Computed values

Compound, Symmetry, Case, Method, Remark, Direction-averaged hole mass mh (harmonic mean) [m₀]
Pb₂WO₅, C2/m, -, DFT-PBEsol, -, 2.001
LaSO, Cmce, under uniaxial strain of +0.75% in the [100] direction, DFT-PBE, doubtful, 0.876
ordered Ta₁.₅Nb₀.₅O₅, Pm, (001) in-plane biaxial strain of +2.4%, DFT-PBE, doubtful, 5.046
ordered Ga₀.₇₅Al₀.₂₅N, Pm, P = 16 GPa, DFT-r2SCAN, -, 0.566